| formula | symmetry | case | functional | result |
|---|---|---|---|---|
| WMoO6 | - | ultrathin sheet, biaxial strain ε∥ = -0.8% | GGA-PBEsol | average nearest-neighbor distance 1.796 Å; thickness between the outermost atoms 6.400 Å; minimum first-shell distance around W 1.699 Å; distance from W to its farthest first-shell neighbor 1.928 Å |
| AlW6 | Fmmm | - | PET-OMAD-S (machine-learned potential) | ΔEf 0.02 eV per atom |
| cubic RbNbO3 | - | - | MACE-MPA-0 (machine-learned potential) | bulk elastic modulus 161 GPa |
| MgZn3O4 | P3m1 | - | PET-OMat-S (machine-learned potential) | volume 12.4 Å3/atom |